WC run on Nb3Pd [Pm-3n] (remark: doubtful: it includes the strain energy of another functional's geometry) finished: heat of formation = -0.15 eV per atom
vdW-DF3-opt2 run on La2LiCuSi2 [P-6m2] finished: heat of formation = -0.57 eV per atom
LDA run on InMnP [P4/nmm] (remark: doubtful: it includes the strain energy of another functional's geometry) finished: heat of formation = -0.17 eV per atom
r²SCAN run on RbCa2Cl5 [Immm] finished: heat of formation = -2.62 eV per atom
GGA-PBEsol run on AlCuLiSc [F-43m] finished: heat of formation = -0.38 eV per atom
r²SCAN run on In4NPSb2 [R3m] finished: heat of formation = 0.03 eV per atom
rVV10 run on ordered Hf0.5Ti0.5Se2 [C2/c] finished: heat of formation = -1.17 eV per atom
OFR2 run on ordered LaAl1.5Ga0.5 [Pmm2] finished: heat of formation = -0.59 eV per atom
LDA run on NbRbTe3 [Cmc2_1] (remark: doubtful: it includes the strain energy of another functional's geometry) finished: heat of formation = -0.61 eV per atom
r²SCAN run on MgS3Zn2 [R3m] finished: heat of formation = -1.19 eV per atom
r²SCAN+SOC run on In3AuP4 [I-42m] finished: heat of formation = -0.13 eV per atom
HSE run on CeIr [P6_3/mmc] finished: heat of formation = -0.94 eV per atom
r²SCAN run on BaSeWO6 [P3] finished: heat of formation = -2.13 eV per atom
HSE run on Cd3ZnS4 [Pmm2] finished: heat of formation = -0.82 eV per atom
r²SCAN+rVV10+SOC run on Ir2PtAl4 [R-3m] finished: heat of formation = -0.93 eV per atom
PET-OMat-S (machine-learned potential) run on CaPbTe2 [R-3m] finished: heat of formation = -1.02 eV per atom
HSE run on CoMo2Pt [Pmm2] finished: heat of formation = 0.08 eV per atom
LDA run on O2S [Aea2] finished: heat of formation = -1.27 eV per atom
GGA-PBEsol run on Al6NbTi4W [C2/m] finished: heat of formation = -0.34 eV per atom
r²SCAN+rVV10 run on Ag2Br6Pd [P-31m] (remark: doubtful: it includes the strain energy of another functional's geometry) finished: heat of formation = -0.56 eV per atom
rev-vdW-DF2 run on La2PtSe [R-3m] finished: heat of formation = -1.51 eV per atom
optB88-vdW run on Rh2CuAl5 [Pm] (remark: doubtful: it includes the strain energy of another functional's geometry) finished: heat of formation = -0.55 eV per atom
GGA-PBEsol run on CoMn2Sn [F-43m] (remark: doubtful) finished: heat of formation = 0.05 eV per atom
GGA-PBEsol run on AuCu3Y2 [P4mm] finished: heat of formation = -0.33 eV per atom